zircon-type yttrium arsenate (#141) by AFQMC on the volume (against r2SCAN) → auxiliary-field quantum Monte Carlo correction to the volume -0.5 %
ordered Ga0.25Al0.75N (#6) by AFQMC on the volume (against r2SCAN) → auxiliary-field quantum Monte Carlo correction to the volume 1.0 %
Ag2AlBO4 (I-4) by AFQMC on the volume (against r2SCAN) → auxiliary-field quantum Monte Carlo correction to the volume 0.1 %
Al2CS (#122) by AFQMC on the volume (against r2SCAN) → auxiliary-field quantum Monte Carlo correction to the volume 0.3 %